| Compound | System | Method | Remark | ¹⁷O isotropic hyperfine coupling constant [MHz] | ¹⁷O hyperfine principal value (smallest in magnitude) [MHz] | Principal ¹⁷O hyperfine coupling constant of intermediate magnitude [MHz] | ¹⁷O hyperfine principal value (largest in magnitude) [MHz] |
|---|---|---|---|---|---|---|---|
| amorphous Ga-Zn oxide (Ga:Zn = 2:1) | O atom (neighbours Ga at 1.87 Å (which has 3 O), Ga at 1.87 Å (4 O), Ga at 1.93 Å (4 O); 3.18 Å from the defect) at an O vacancy (charge +1; the missing O was bonded to 2 Ga and 1 Zn; nearest metals Zn at 1.9 Å, Ga at 1.9 Å, Ga at 2.5 Å, Ga at 3.1 Å and Ga at 3.2 Å) | HSE06 on r2SCAN geometries | not checked against measurements; a learned potential made the glass; this form is never the stable one in HSE06 | -70.4 | -60.1 | -61.0 | -90.1 |
| amorphous In-Zn mixed oxide with a molar In-to-Zn ratio of 1:2 | O atom (neighbours Zn at 1.99 Å (which has 4 O), Zn at 1.99 Å (4 O), Zn at 1.99 Å (4 O), In at 2.28 Å (6 O); H at 2.17 Å; 2.17 Å from the defect) at interstitial H (charge 0; as H on metal; nearest metals Zn at 1.7 Å, In at 2.0 Å, Zn at 2.3 Å, In at 2.8 Å and In at 2.9 Å) | LAK on r2SCAN geometries | a learned potential made the glass; the structure isn't a minimum in HSE06; this form is never the stable one in HSE06 | -44.0 | -18.0 | -18.0 | -98.0 |
| am-InGaZnO$_{4}$ | O atom (neighbours Ga at 1.85 Å (which has 4 O), Ga at 1.90 Å (4 O), In at 2.20 Å (4 O); 2.97 Å from the defect) at an O vacancy (charge +1; the missing O was bonded to 1 In and 3 Zn; nearest metals Zn at 1.9 Å, Zn at 2.0 Å, In at 2.2 Å, Zn at 2.4 Å and Ga at 3.4 Å) | DFT-r2SCAN | not checked against measurements; a learned potential made the glass; it may ionize in a larger cell; this form is never the stable one in HSE06 | -105 | -95.0 | -95.0 | -125 |
| amorphous In-Ga-Zn-O (In:Ga:Zn = 1:2:1) | O atom (neighbours Ga at 1.88 Å (which has 3 O), In at 2.10 Å (6 O), In at 2.24 Å (6 O); 3.44 Å from the defect) at an O vacancy (charge +1; the missing O was bonded to 1 In, 1 Ga and 1 Zn; nearest metals Ga at 1.9 Å, Zn at 2.0 Å, In at 2.9 Å, Ga at 3.1 Å and Ga at 3.2 Å) | HSE06 on r2SCAN geometries | not checked against measurements; a learned potential made the glass; this form is never the stable one in HSE06 | -53.4 | -39.5 | -39.8 | -80.8 |
| amorphous In-Ga-Zn oxide (In:Ga:Zn = 1:3:2) | O atom (neighbours Ga at 1.86 Å (which has 4 O), In at 2.13 Å (4 O), In at 2.24 Å (6 O); 2.14 Å from the defect) at an O vacancy holding one H (charge 0; as H on metal; the missing O was bonded to 1 In, 1 Ga and 2 Zn; nearest metals Ga at 1.6 Å, Zn at 1.9 Å, In at 2.6 Å, Zn at 2.6 Å and Zn at 3.6 Å) | LAK on r2SCAN geometries | not checked against measurements; a learned potential made the glass; it may ionize in a larger cell; this form is never the stable one in HSE06 | -69.0 | -52.0 | -53.0 | -101 |
| amorphous In-Ga-Zn-O (In:Ga:Zn = 10:1:1) | O atom (neighbours Ga at 1.84 Å (which has 3 O), In at 2.09 Å (5 O), In at 2.27 Å (6 O); 2.98 Å from the defect) at an O vacancy (charge +1; the missing O was bonded to 2 Ga and 1 Zn; nearest metals Ga at 1.8 Å, Ga at 1.9 Å, Zn at 2.1 Å, Ga at 3.2 Å and In at 3.5 Å) | LAK on r2SCAN geometries | not checked against measurements; a learned potential made the glass; it may ionize in a larger cell; this form is never the stable one in HSE06 | -47.4 | -35.3 | -35.8 | -71.1 |
| amorphous In-Ga-Zn-O (In:Ga:Zn = 5:1:6) | O atom (neighbours Ga at 1.82 Å (which has 4 O), Zn at 1.87 Å (4 O), Zn at 1.95 Å (5 O); 2.42 Å from the defect) at interstitial H (charge 0; as H on metal; nearest metals Zn at 1.6 Å, Zn at 1.8 Å, Zn at 2.4 Å, Zn at 3.2 Å and Zn at 3.3 Å) | HSE06 on r2SCAN geometries | a learned potential made the glass; the structure isn't a minimum in HSE06; this form is never the stable one in HSE06 | -29.1 | -7.4 | -7.8 | -72.1 |
| amorphous Ga-Zn mixed oxide with a molar Ga-to-Zn ratio of 1:1 | O atom (neighbours Ga at 1.90 Å (which has 4 O), Ga at 1.96 Å (4 O), Zn at 1.99 Å (3 O), Zn at 2.19 Å (4 O); 2.9 Å from the defect) at an O vacancy holding one H (charge 0; as H on metal; the missing O was bonded to 1 Ga and 2 Zn; nearest metals Ga at 1.6 Å, Zn at 1.7 Å, Zn at 2.3 Å, Ga at 3.2 Å and Ga at 3.4 Å) | HSE06 on r2SCAN geometries | not checked against measurements; a learned potential made the glass; this form is never the stable one in HSE06 | -31.7 | -23.3 | -23.8 | -47.9 |
| amorphous In-Ga mixed oxide with a molar In-to-Ga ratio of 1:2 | O atom (neighbours Ga at 1.91 Å (which has 4 O), In at 2.18 Å (5 O), In at 2.27 Å (6 O), In at 2.42 Å (4 O); 3.4 Å from the defect) at an O vacancy (charge +1; the missing O was bonded to 1 In and 2 Ga; nearest metals In at 2.1 Å, Ga at 2.3 Å, Ga at 2.4 Å, In at 3.1 Å and Ga at 3.5 Å) | DFT-r2SCAN | not checked against measurements; a learned potential made the glass; this form is never the stable one in HSE06 | -68.0 | -57.6 | -57.9 | -88.4 |
| amorphous In-Ga-Zn-O (In:Ga:Zn = 1:1:2) | O atom (neighbours Ga at 1.88 Å (which has 4 O), In at 2.05 Å (5 O), In at 2.18 Å (4 O); 2.8 Å from the defect) at an O vacancy (charge +1; the missing O was bonded to 3 In and 1 Zn; nearest metals Zn at 1.9 Å, In at 2.1 Å, In at 2.4 Å, In at 2.7 Å and Zn at 3.6 Å) | DFT-r2SCAN | not checked against measurements; a learned potential made the glass; it may ionize in a larger cell; this form is never the stable one in HSE06 | -118 | -108 | -109 | -137 |
| amorphous Ga-Zn oxide (Ga:Zn = 1:2) | O atom (neighbours Ga at 1.87 Å (which has 4 O), Ga at 1.88 Å (4 O), Ga at 1.99 Å (4 O); 2.62 Å from the defect) at an O vacancy (charge +1; the missing O was bonded to 1 Ga and 2 Zn; nearest metals Ga at 1.8 Å, Zn at 2.1 Å, Zn at 2.3 Å, Zn at 3.2 Å and Ga at 3.4 Å) | LAK on r2SCAN geometries | not checked against measurements; a learned potential made the glass; it may ionize in a larger cell; this form is never the stable one in HSE06 | -117 | -107 | -108 | -135 |
| amorphous In-Ga-Zn-O (In:Ga:Zn = 1:3:6) | O atom (neighbours Zn at 1.93 Å (which has 4 O), In at 2.14 Å (6 O), In at 2.15 Å (5 O); 5.01 Å from the defect) at an O vacancy holding two H (charge +1; as two H on metals; the missing O was bonded to 4 Zn; nearest metals Zn at 1.8 Å, Zn at 2.1 Å, Zn at 2.5 Å, Zn at 2.8 Å and Ga at 3.4 Å) | HSE06 on r2SCAN geometries | a learned potential made the glass; the structure isn't a minimum in HSE06; this form is never the stable one in HSE06 | -12.9 | 17.2 | 17.7 | -73.6 |
| amorphous Ga-Zn mixed oxide with a molar Ga-to-Zn ratio of 1:5 | O atom (neighbours Ga at 1.85 Å (which has 3 O), Zn at 1.97 Å (4 O), Zn at 2.03 Å (4 O), Zn at 2.20 Å (5 O); 2.97 Å from the defect) at an O vacancy (charge +1; the missing O was bonded to 1 Ga and 3 Zn; nearest metals Ga at 1.5 Å, Zn at 1.9 Å, Zn at 2.2 Å, Zn at 2.3 Å and Zn at 3.4 Å) | HSE06 on r2SCAN geometries | not checked against measurements; a learned potential made the glass; this form is never the stable one in HSE06 | -23.3 | -8.7 | -8.8 | -52.4 |
| amorphous In-Ga-Zn-O (In:Ga:Zn = 4:2:3) | O atom (neighbours Zn at 1.90 Å (which has 4 O), In at 2.12 Å (5 O), In at 2.15 Å (5 O); 2.33 Å from the defect) at interstitial H (charge 0; as H on metal; nearest metals Zn at 1.7 Å, In at 2.4 Å, Zn at 3.0 Å, In at 3.2 Å and Zn at 3.2 Å) | LAK on r2SCAN geometries | a learned potential made the glass; the structure isn't a minimum in HSE06; this form is never the stable one in HSE06 | -58.0 | -32.0 | -32.0 | -109 |
| amorphous Ga2O3 | O atom (neighbours Ga at 1.91 Å (which has 4 O), Ga at 1.96 Å (4 O), Ga at 1.99 Å (4 O); 2.26 Å from the defect) at an O vacancy holding one H (charge 0; as H on metal; the missing O was bonded to 3 Ga; nearest metals Ga at 1.8 Å, Ga at 2.0 Å, Ga at 2.6 Å, Ga at 2.7 Å and Ga at 3.0 Å) | DFT-r2SCAN | not checked against measurements; a learned potential made the glass; it may ionize in a larger cell; this form is never the stable one in HSE06 | -198 | -186 | -187 | -222 |
| amorphous In-Zn mixed oxide with a molar In-to-Zn ratio of 1:1 | O atom (neighbours Zn at 1.98 Å (which has 4 O), Zn at 2.02 Å (3 O), Zn at 2.02 Å (4 O), In at 2.17 Å (6 O); 2.92 Å from the defect) at an O vacancy (charge +1; the missing O was bonded to 1 In and 2 Zn; nearest metals Zn at 1.7 Å, Zn at 2.0 Å, In at 2.4 Å, In at 3.4 Å and Zn at 3.6 Å) | LAK on r2SCAN geometries | not checked against measurements; a learned potential made the glass; the structure isn't a minimum in HSE06; it may ionize in a larger cell; this form is never the stable one in HSE06 | -29.7 | -23.7 | -23.9 | -41.5 |
| amorphous In-Ga-Zn oxide (In:Ga:Zn = 2:3:1) | O atom (neighbours Ga at 1.83 Å (which has 4 O), Ga at 1.84 Å (3 O), Zn at 1.95 Å (4 O); 2.42 Å from the defect) at an O vacancy (charge +1; the missing O was bonded to 2 In and 1 Ga; nearest metals Ga at 1.8 Å, In at 2.5 Å, In at 2.5 Å, Zn at 2.9 Å and Ga at 3.0 Å) | LAK on r2SCAN geometries | not checked against measurements; a learned potential made the glass; it may ionize in a larger cell; this form is never the stable one in HSE06 | -108 | -99.0 | -99.0 | -127 |
| amorphous In-Ga mixed oxide with a molar In-to-Ga ratio of 1:5 | O atom (neighbours Ga at 1.89 Å (which has 5 O), Ga at 2.04 Å (6 O), Ga at 2.08 Å (5 O), In at 2.09 Å (5 O); 2.72 Å from the defect) at an O vacancy (charge +1; the missing O was bonded to 2 In and 2 Ga; nearest metals Ga at 2.1 Å, In at 2.2 Å, In at 2.2 Å, Ga at 2.6 Å and Ga at 3.1 Å) | HSE06 on r2SCAN geometries | not checked against measurements; a learned potential made the glass; this form is never the stable one in HSE06 | -57.2 | -46.1 | -46.7 | -79.0 |
| amorphous In-Ga-Zn oxide (In:Ga:Zn = 3:2:1) | O atom (neighbours Ga at 1.87 Å (which has 5 O), Ga at 2.00 Å (5 O), In at 2.25 Å (6 O); 2.87 Å from the defect) at an O vacancy holding one H (charge 0; as H on metal; the missing O was bonded to 1 In, 1 Ga and 1 Zn; nearest metals Ga at 1.9 Å, In at 2.0 Å, Zn at 2.3 Å, In at 2.8 Å and Ga at 3.0 Å) | LAK on r2SCAN geometries | not checked against measurements; a learned potential made the glass; it may ionize in a larger cell; this form is never the stable one in HSE06 | -43.1 | -36.0 | -36.3 | -56.8 |
| amorphous In-Ga-Zn-O (In:Ga:Zn = 2:1:1) | O atom (neighbours Ga at 1.80 Å (which has 3 O), Ga at 2.01 Å (5 O), In at 2.11 Å (6 O); 2.75 Å from the defect) at an O vacancy (charge +1; the missing O was bonded to 2 In and 1 Ga; nearest metals Ga at 1.8 Å, In at 2.1 Å, In at 2.4 Å, In at 2.8 Å and Ga at 3.4 Å) | DFT-r2SCAN | not checked against measurements; a learned potential made the glass; this form is never the stable one in HSE06 | -28.0 | -14.7 | -14.9 | -54.5 |
| amorphous In-Ga-Zn oxide (In:Ga:Zn = 1:4:1) | O atom (neighbours Ga at 1.86 Å (which has 5 O), Ga at 1.96 Å (5 O), Zn at 2.00 Å (5 O); 2.21 Å from the defect) at an O vacancy holding one H (charge 0; as H on metal; the missing O was bonded to 2 Ga; nearest metals Ga at 1.8 Å, Ga at 2.5 Å, Zn at 2.7 Å, Ga at 2.8 Å and Zn at 3.0 Å) | DFT-r2SCAN | not checked against measurements; a learned potential made the glass; this form is never the stable one in HSE06 | -74.0 | -49.0 | -50.0 | -121 |
| amorphous In-Ga-Zn-O (In:Ga:Zn = 1:1:4) | O atom (neighbours Ga at 1.86 Å (which has 4 O), Zn at 2.06 Å (5 O), Zn at 2.07 Å (4 O), Zn at 2.08 Å (4 O); 2.87 Å from the defect) at an O vacancy (charge +1; the missing O was bonded to 3 Zn; nearest metals Zn at 1.9 Å, Zn at 1.9 Å, Zn at 2.5 Å, Zn at 3.0 Å and Zn at 3.0 Å) | DFT-r2SCAN | not checked against measurements; a learned potential made the glass; it may ionize in a larger cell; this form is never the stable one in HSE06 | -44.6 | -38.2 | -38.3 | -57.4 |
| amorphous In-Ga mixed oxide with a molar In-to-Ga ratio of 1:1 | O atom (neighbours In at 2.17 Å (which has 5 O), In at 2.20 Å (5 O), In at 2.31 Å (7 O), In at 2.33 Å (6 O); 3.06 Å from the defect) at an O vacancy (charge +1; the missing O was bonded to 3 In and 1 Ga; nearest metals In at 2.1 Å, In at 2.2 Å, In at 2.5 Å, Ga at 3.2 Å and Ga at 3.2 Å) | LAK on r2SCAN geometries | not checked against measurements; a learned potential made the glass; this form is never the stable one in HSE06 | -47.9 | -41.3 | -41.6 | -61.0 |
| amorphous In-Ga mixed oxide with a molar In-to-Ga ratio of 2:1 | O atom (neighbours Ga at 1.81 Å (which has 3 O), Ga at 2.08 Å (5 O), In at 2.28 Å (6 O), In at 2.62 Å (6 O); 2.88 Å from the defect) at an O vacancy (charge +1; the missing O was bonded to 2 In and 1 Ga; nearest metals Ga at 1.8 Å, In at 2.2 Å, In at 2.6 Å, In at 3.2 Å and In at 3.4 Å) | DFT-r2SCAN | not checked against measurements; a learned potential made the glass; it may ionize in a larger cell; this form is never the stable one in HSE06 | -38.7 | -28.1 | -28.5 | -59.5 |